Calculated properties

crystal, space group, case, functional, calculated widest gap near the Fermi level [eV], calculated gap between filled and empty levels [eV], net spin moment of the cell [μB], largest spin moment on one atom [μB]
ScInS3, Cc, "antimony dopant on a sulfur site (next to 2 In and 1 Sc), 1-in-18 replacement", HSE06+D3(BJ), 0.982, 0.982, 1, 0.337